Simulation summary

At the rev-vdW-DF2 level, substitutional Cu at the Ir site 0.8 Å below the Si-terminated IrSi(011) surface (axes b < a < c) shows a Cu height above the topmost atoms of the clean surface of -0.73 angstrom, a Cu off-centering distance of 0.20 angstrom, a closest copper–silicon contact distance of 2.41 angstrom, a closest copper–iridium contact distance of 2.74 angstrom, an AIM atomic charge q_Cu of 0.07 e and a Δr_max (host atoms) of 0.21 angstrom.
According to harmonic transition-state theory on r2SCAN+rVV10//rev-vdW-DF2, the reaction NH3* → NH2* + H* on Ru(0001) precovered with 0.6 cymene per nm² (1.59 nm² cell, cymene: p-cymene) (remark: the same calculation in rev-vdW-DF2 missed its lab check on clean surfaces' barriers; any barrier to entering the layer is left out) has a log10(reaction probability per collision from the gas) at 300 °C, site blocking by the layer ignored of -3.4.
According to transition-state theory on ωB97M-V//r2SCAN+rVV10, the reaction H* + H* → H2(g) (recombinative desorption) at two bonded surface atoms (Ga-H and N-H) on biaxially strained GaN(101̄0) (−3.0% in plane, otherwise clean) (1.24 nm² cell) (remark: r2SCAN+rVV10 missed its lab check on barriers) has a common logarithm of the reaction rate constant over the barrier (s⁻¹) at T = 700 °C of -0.4, a common logarithm of the reaction rate constant over the barrier (s⁻¹) at T = 900 °C of 2.0 and a common logarithm of the reaction rate constant over the barrier (s⁻¹) at T = 1100 °C of 3.7.
At the scalar-relativistic r2SCAN level, the manganese–palladium neutral-atom pair in isolation (lowest electronic state found, the interaction energy over the bare nuclei's repulsion) (remark: not checked against measurements) shows a screening function of the repulsive pair potential at 1.2 Å of 0.00320, a screening function of the repulsive pair potential at 1.3 Å of 0.00217, a screening function of the repulsive pair potential at 1.4 Å of 0.00144, a screening function of the repulsive pair potential at 1.5 Å of 0.000881, a screening function of the repulsive pair potential at 1.6 Å of 0.000487 and a screening function of the repulsive pair potential at 1.8 Å of 2.89e-06.